{"formula": "GeTeSe glass (atomic ratio Ge:Te:Se = 30:43:27)", "xc": "r²SCAN+rVV10", "remark": "a learned potential made the glass", "harmonic phonon specific heat at 100 K [J/(g K)]": 0.190, "harmonic phonon specific heat at 150 K [J/(g K)]": 0.219, "harmonic phonon specific heat at 200 K [J/(g K)]": 0.233, "harmonic phonon specific heat at 250 K [J/(g K)]": 0.240, "harmonic phonon specific heat at 300 K [J/(g K)]": 0.244, "harmonic phonon specific heat at 400 K [J/(g K)]": 0.249}
{"formula": "amorphous Sb51Si13Te36", "xc": "r²SCAN+rVV10", "remark": "a learned potential made the glass", "harmonic phonon specific heat at 500 K [J/(g K)]": 0.220, "harmonic phonon specific heat at 600 K [J/(g K)]": 0.221}
{"formula": "AsSeS glass (atomic ratio As:Se:S = 39:21:40)", "xc": "r²SCAN+rVV10", "remark": "a learned potential made the glass", "harmonic phonon specific heat at 500 K [J/(g K)]": 0.412, "harmonic phonon specific heat at 600 K [J/(g K)]": 0.416}
{"formula": "glassy FeBP (atomic ratio Fe:B:P = 67:15:18)", "xc": "r2SCAN", "remark": "a learned potential made the glass", "harmonic phonon specific heat at 100 K [J/(g K)]": 0.239, "harmonic phonon specific heat at 150 K [J/(g K)]": 0.346, "harmonic phonon specific heat at 200 K [J/(g K)]": 0.411, "harmonic phonon specific heat at 250 K [J/(g K)]": 0.452, "harmonic phonon specific heat at 300 K [J/(g K)]": 0.479, "harmonic phonon specific heat at 400 K [J/(g K)]": 0.511}
{"formula": "amorphous Hf77Al15Zr8 oxynitride with 42% N", "xc": "r²SCAN+rVV10", "remark": "a learned potential made the glass", "harmonic phonon specific heat at 100 K [J/(g K)]": 0.116, "harmonic phonon specific heat at 150 K [J/(g K)]": 0.171, "harmonic phonon specific heat at 200 K [J/(g K)]": 0.216, "harmonic phonon specific heat at 250 K [J/(g K)]": 0.251, "harmonic phonon specific heat at 300 K [J/(g K)]": 0.277, "harmonic phonon specific heat at 400 K [J/(g K)]": 0.311}
{"formula": "Si26.3Ge3.9P2.6O67.1 glass", "xc": "r²SCAN+rVV10", "remark": "a learned potential made the glass; the cells have voids", "harmonic phonon specific heat at 100 K [J/(g K)]": 0.254, "harmonic phonon specific heat at 150 K [J/(g K)]": 0.393, "harmonic phonon specific heat at 200 K [J/(g K)]": 0.509, "harmonic phonon specific heat at 250 K [J/(g K)]": 0.606, "harmonic phonon specific heat at 300 K [J/(g K)]": 0.688, "harmonic phonon specific heat at 400 K [J/(g K)]": 0.814}
{"formula": "amorphous silicon-antimony-tellurium (37 at.% Si, 20 at.% Sb and 43 at.% Te)", "xc": "r²SCAN+rVV10", "remark": "a learned potential made the glass", "harmonic phonon specific heat at 100 K [J/(g K)]": 0.178, "harmonic phonon specific heat at 150 K [J/(g K)]": 0.213, "harmonic phonon specific heat at 200 K [J/(g K)]": 0.234, "harmonic phonon specific heat at 250 K [J/(g K)]": 0.247, "harmonic phonon specific heat at 300 K [J/(g K)]": 0.255, "harmonic phonon specific heat at 400 K [J/(g K)]": 0.265}
{"formula": "Zr17.4Hf8.7Y8.7O65.2 glass", "xc": "r²SCAN+rVV10", "remark": "a learned potential made the glass", "harmonic phonon specific heat at 500 K [J/(g K)]": 0.453, "harmonic phonon specific heat at 600 K [J/(g K)]": 0.467}
{"formula": "SiCN:H glass (47 at.% Si, 30 at.% C, 17 at.% N and 6 at.% H, density 2.497 g/cm³)", "xc": "r²SCAN+rVV10", "remark": "a learned potential made the glass", "harmonic phonon specific heat at 500 K [J/(g K)]": 1.03, "harmonic phonon specific heat at 600 K [J/(g K)]": 1.09}
{"formula": "glassy MoSi (atomic ratio Mo:Si = 63:37)", "xc": "r2SCAN", "remark": "a learned potential made the glass", "harmonic phonon specific heat at 500 K [J/(g K)]": 0.337, "harmonic phonon specific heat at 600 K [J/(g K)]": 0.341}
{"formula": "amorphous Mo60B40", "xc": "r2SCAN", "remark": "a learned potential made the glass", "harmonic phonon specific heat at 100 K [J/(g K)]": 0.153, "harmonic phonon specific heat at 150 K [J/(g K)]": 0.220, "harmonic phonon specific heat at 200 K [J/(g K)]": 0.266, "harmonic phonon specific heat at 250 K [J/(g K)]": 0.299, "harmonic phonon specific heat at 300 K [J/(g K)]": 0.322, "harmonic phonon specific heat at 400 K [J/(g K)]": 0.351}
{"formula": "glassy CoZrScB (atomic ratio Co:Zr:Sc:B = 55:18:5:22)", "xc": "r2SCAN", "remark": "a learned potential made the glass", "harmonic phonon specific heat at 100 K [J/(g K)]": 0.220, "harmonic phonon specific heat at 150 K [J/(g K)]": 0.302, "harmonic phonon specific heat at 200 K [J/(g K)]": 0.352, "harmonic phonon specific heat at 250 K [J/(g K)]": 0.383, "harmonic phonon specific heat at 300 K [J/(g K)]": 0.404, "harmonic phonon specific heat at 400 K [J/(g K)]": 0.428}
{"formula": "amorphous Sb57S43", "xc": "r²SCAN+rVV10", "remark": "a learned potential made the glass", "harmonic phonon specific heat at 100 K [J/(g K)]": 0.205, "harmonic phonon specific heat at 150 K [J/(g K)]": 0.245, "harmonic phonon specific heat at 200 K [J/(g K)]": 0.265, "harmonic phonon specific heat at 250 K [J/(g K)]": 0.277, "harmonic phonon specific heat at 300 K [J/(g K)]": 0.283, "harmonic phonon specific heat at 400 K [J/(g K)]": 0.290}
{"formula": "Zn16.7Sn13Ga11O59.3 glass", "xc": "r²SCAN+rVV10", "remark": "a learned potential made the glass", "harmonic phonon specific heat at 500 K [J/(g K)]": 0.514, "harmonic phonon specific heat at 600 K [J/(g K)]": 0.531}
{"formula": "Nb8.8Pb5.4Te19.5O66.3 glass", "xc": "r²SCAN+rVV10", "remark": "a learned potential made the glass", "harmonic phonon specific heat at 100 K [J/(g K)]": 0.179, "harmonic phonon specific heat at 150 K [J/(g K)]": 0.245, "harmonic phonon specific heat at 200 K [J/(g K)]": 0.294, "harmonic phonon specific heat at 250 K [J/(g K)]": 0.330, "harmonic phonon specific heat at 300 K [J/(g K)]": 0.356, "harmonic phonon specific heat at 400 K [J/(g K)]": 0.391}
{"formula": "Ta15.9Ti8.8Al5Nb1.6O68.8 glass", "xc": "r²SCAN+rVV10", "remark": "a learned potential made the glass", "harmonic phonon specific heat at 500 K [J/(g K)]": 0.463, "harmonic phonon specific heat at 600 K [J/(g K)]": 0.482}